Sn3Si in I-42d, (110) surface, 8.4 Å film / DFT-PBEsol / density of electronic states g(E) within roughly 0.2 eV on either side of the Fermi level 0.427 states/eV per atom
AuInTe2 in R3m, bromine substitutional on tellurium (next to 3 Au and 1 In), substituted fraction x = 1/14 / DFT-PBEsol / density of electronic states g(E) within roughly 0.4 eV on either side of the Fermi level 0.228 states/eV per atom
stishovite (SiO2) in P42/mnm, (100) surface, 16.9 Å film / SCAN / EA 3.75 eV [measured: SiO2 (amorphous): electron affinity 0.9 eV (298 K)]
ordered Bi2S1.5Se1.5 in C2/m / PBE+D3(BJ) (remark: doubtful: the gap is so narrow that the bands may be inverted) / mh* (harmonic average over directions) 0.152 m_e
MnP-type chromium phosphide (100) surface, slab thickness = 10.6 Å / DFT-PBEsol (remark: doubtful) / work function φ 4.98 eV
Sn3SiGeC3 in R3m, (11-20) surface, 3.6 Å film / revTPSS / EA 4.32 eV
HgGeSe2 in Pmn21, (100) surface, 7.8 Å film / DFT-PBEsol / surface formation energy 0.35 J m⁻²
Ta2NbAl9 in C2/m, neutral tantalum monovacancy, vs. pure elements, 24 atoms/cell / DFT (LDA) / defect formation energy 2.06 eV
Si2N2O in Cmc21, (110) surface, 14.2 Å film / DFT-r2SCAN / valence band maximum below the vacuum level 6.93 eV
HfTiS2Se2 in P2/m, nanosheet, thickness of 2 layers / PBE+D3(BJ) (remark: doubtful) / density of electronic states g(E) within roughly 0.2 eV on either side of the Fermi level 0.104 states/eV per atom
gallium antimonide (100) surface in I-4m2, slab thickness = 21.8 Å / DFT-PBEsol (remark: doubtful) / surface formation energy 0.46 J m⁻²
D022 TiAl3 in I4/mmm, (100) surface, 5.7 Å film / SevenNet-l3i5 (machine-learned potential) / surface formation energy 1.58 J m⁻²
rock-salt CrN in Fm-3m / DFT-PBE (remark: not the ground state) / calculated VBM–CBM gap 0.00 eV
monoclinic sodium hydroxide, fluorine substitutional on oxygen, doped with 25% fluorine and biaxially strained by +0.75% in the (010) plane / HSE06@PBE (remark: doubtful) / calculated widest gap in the density of states around EF 2.359 eV
W2MoS6 in Cm, nanosheet, thickness 1 layer / HSE06@PBE / EA 3.52 eV
ZnWO4 in C2/c, sheet, 2 layers / PBE+D3(BJ) / EA 4.20 eV
ScTaGe4 in F222 / SevenNet-l3i5 (machine-learned potential) / formation enthalpy -0.38 eV/atom
InAl6, (100)-oriented slab, around 14 Å thick, {221} surface in the parent cubic setting, substitutional Ga on the outermost Al sites / DFT-PBEsol / mean nearest-neighbour (NN) spacing 2.788 Å / distance between the outermost atomic planes 13.66 Å / substituent–host NN distance in the slab 2.719 Å
β-silicon nitride (0001) surface, slab thickness = 5.8 Å / PBE0@PBE / EA 2.99 eV [measured: Si3N4 (amorphous): electron affinity 2.1 eV]
In6Se5S in Cm, sheet, 1 layer / LAK (remark: doubtful) / EA 3.96 eV
Co3NiSi8 in Pm-3m, antimony substitutional on silicon, substituted fraction x = 1/16 / DFT-PBE (remark: doubtful: it includes the strain energy of another functional's geometry) / substitution energy E_sub 1.64 eV
Hf2CoCuGe2 in R3m / PET-OMat-S (machine-learned potential) / lowest zone-center optical phonon frequency (negative if imaginary) 94.82 cm⁻¹
HfSiO4 in C2 / DFT-PBE / calculated density 3.798 g/cc / mean nearest-neighbour (NN) spacing 1.757 Å / lattice constant a 9.374 Å / length of lattice vector b 5.190 Å / cell parameter along the c axis 9.744 Å / conventional-cell β 93.48 ° [measured: HfSiO4 (tetragonal, I41/amd): density 7 g/cm³ (298 K)]
tetragonal rutile tin dioxide (100) surface, slab thickness = 4.8 Å / revPBE / EA 5.79 eV [measured: SnO2 (P42/mnm): electron affinity 4.5 eV]